crystal  space group  case  functional  remark  result
TaVP₂O₁₀  No. 99  -  PBEsol  -  hole mass (harmonic mean over directions) 1.765 m_e; shear modulus (Hill average) 57.01 GPa; Young's modulus (Hill average) 144.3 GPa; highest zone-centre vibration of the computed cell 1178 cm⁻¹; Poisson's ratio (Hill average) 0.266; longitudinal speed of sound in a polycrystal 6.205 km/s
radium platinum bromide RaPtBr₆  No. 166  -  mBEEF  -  hole mass (harmonic mean over directions) 1.761 m_e
Cu4C4N4Se3S  Cm  -  r²SCAN  -  hole mass (harmonic mean over directions) 0.621 m_e; energy of mixing from CuCNS and CuCNSe in the P63mc structure 2.612 meV/atom
Pb₃P₂Se₆  No. 147  -  PBEsol  -  hole mass (harmonic mean over directions) 0.281 m_e; shear modulus (Hill average) 10.77 GPa; Young's modulus (Hill average) 29.45 GPa; elastic constant C11 50.07 GPa; elastic constant C12 31.12 GPa; elastic constant C13 27.67 GPa
ScBiSb₂S₆  No. 8  -  r²SCAN  -  hole mass (harmonic mean over directions) 0.417 m_e
GaAlBAs₃  No. 44  -  LDA  -  hole mass (harmonic mean over directions) 0.166 m_e
strontium magnesium tin nitride SrMg₃SnN₄  No. 8  -  optPBE-vdW  doubtful  hole mass (harmonic mean over directions) 1.185 m_e
ordered KIrTe₁.₅Se₀.₅  No. 8  -  r²SCAN  -  hole mass (harmonic mean over directions) 1.075 m_e; energy of mixing from KIrTe2 and KIrSe2 in the R-3m structure 14.80 meV/atom
silver zinc indium selenide AgZnInSe₃  No. 8  -  r²SCAN  doubtful  hole mass (harmonic mean over directions) 0.836 m_e
Li3VS3Se  R3m  -  HSE06  doubtful  hole mass (harmonic mean over directions) 1.774 m_e
Cu₂HgGeS₃Se  No. 8  -  r²SCAN  doubtful: the gap is so narrow that the bands may be inverted  hole mass (harmonic mean over directions) 0.370 m_e
Mg₂Cd₄TeSe₅  No. 1  -  HSE06  -  hole mass (harmonic mean over directions) 0.361 m_e; energy of mixing from MgCd2Te3 and MgCd2Se3 in the Cc structure 11.56 meV/atom
CaSrZnBi2  Cmc21  -  AK13  -  hole mass (harmonic mean over directions) 0.182 m_e
AlPSe₃  No. 146  -  vdW-DF3-opt2  -  hole mass (harmonic mean over directions) 0.538 m_e
ScIn₂Ga₄AlAs₈  No. 6  -  mTASK  -  hole mass (harmonic mean over directions) 0.263 m_e
Cs2PdTe2  Pbam  -  vdW-DF3-opt1  -  hole mass (harmonic mean over directions) 1.796 m_e
ordered Al₀.₂₅Ga₀.₇₅Sb₀.₅As₀.₅  No. 38  -  mTASK  -  hole mass (harmonic mean over directions) 0.163 m_e
Ga2SiS  I-42d  -  PBEsol  doubtful  hole mass (harmonic mean over directions) 0.415 m_e
LaCrCl₂F₄  No. 139  -  r2SCAN+rVV10  doubtful  hole mass (harmonic mean over directions) 3.212 m_e
francium manganese bromide FrMnBr₃  No. 194  -  r2SCAN+rVV10  not the ground state; doubtful  hole mass (harmonic mean over directions) 1.348 m_e
antimony trisulfide (Sb₂S₃)  No. 2  2D sheet, 2 layers  LDA  -  hole mass (harmonic mean over directions) 1.275 m_e
Rb₂PdBrCl₂I  No. 38  -  PBEsol  doubtful  hole mass (harmonic mean over directions) 1.823 m_e
Na₃AgAl₂B₂S₈  No. 5  -  PBEsol  -  hole mass (harmonic mean over directions) 1.145 m_e; median energy of the optical transitions 6.216 eV
magnesium gallium telluride MgGa₂Te₄  No. 5  -  HSE06  -  hole mass (harmonic mean over directions) 0.331 m_e
Ge₂Bi₂Se₅  No. 8  -  optB86b-vdW  -  hole mass (harmonic mean over directions) 0.326 m_e
Sc5CuSe8  F-43m  -  r²SCAN  -  hole mass (harmonic mean over directions) 0.858 m_e
strontium iron niobate (Sr₂FeNbO₆)  No. 14  -  HISS  not the ground state; doubtful  hole mass (harmonic mean over directions) 0.710 m_e
silver copper aluminum selenide AgCuAl₂Se₄  No. 38  -  r²SCAN  -  hole mass (harmonic mean over directions) 0.502 m_e; shear modulus (Hill average) 21.74 GPa; Young's modulus (Hill average) 58.72 GPa; Poisson's ratio (Hill average) 0.350; longitudinal speed of sound in a polycrystal 4.403 km/s; transverse speed of sound in a polycrystal 2.113 km/s
K₄AuBr₂Cl  No. 10  -  LDA  doubtful  hole mass (harmonic mean over directions) 1.647 m_e
CuGa₂S₃Br  No. 1  -  PBEsol  doubtful: it relaxed to a cell whose proportions differ from the given one's by over 8%  hole mass (harmonic mean over directions) 0.909 m_e
Co4AsP3S4  Cm  -  r²SCAN  doubtful: the gap is so narrow that the bands may be inverted  hole mass (harmonic mean over directions) 0.393 m_e
ordered Al₀.₅Ga₁.₅SSe₂  No. 1  -  PBEsol  doubtful: it relaxed to a cell whose proportions differ from the given one's by over 8%  hole mass (harmonic mean over directions) 1.040 m_e; shear modulus (Hill average) 20.89 GPa; Young's modulus (Hill average) 51.56 GPa; highest zone-centre vibration of the computed cell 470.8 cm⁻¹; energy of mixing from Ga2SSe2 and Al2SSe2 in the Imm2 structure 1.733 meV/atom; Poisson's ratio (Hill average) 0.234